Calculated properties

r²SCAN+rVV10 run on CsCdSbTe2S (space group Cmc2_1) finished: energy of formation = -0.68 eV/atom